Task: estimate the r²SCAN+rVV10 and r²SCAN result for SrAl2Te4 [I422].
Answer: elastic stiffness C11 40.6 GPa, elastic stiffness C12 21.5 GPa, elastic stiffness C13 17.0 GPa, elastic stiffness C33 78.0 GPa, elastic stiffness C44 21.7 GPa and elastic stiffness C66 18.1 GPa

Task: estimate the r²SCAN+rVV10 and r²SCAN result for ZrGeTe3Se [Cmc21].
Answer: elastic stiffness C44 20.9 GPa, elastic stiffness C55 21.8 GPa and elastic stiffness C66 12.7 GPa

Q: What does r²SCAN give for CuAlTeSe [Cc]?
A: The elastic stiffness C46 is -1.0 GPa.

Q: What does r²SCAN+rVV10 and r²SCAN give for BaAg2HfSe4 [I222]?
A: The elastic stiffness C11 is 72.5 GPa, the elastic stiffness C12 is 33.4 GPa, the elastic stiffness C13 is 27.9 GPa, the elastic stiffness C22 is 47.5 GPa, the elastic stiffness C23 is 23.8 GPa and the elastic stiffness C33 is 52.8 GPa.